Task: estimate the PBEsol result for RuW5Ta6(001) surface (Immm) (20.3 Å thick film).
Answer: theoretical bandgap 0.0 eV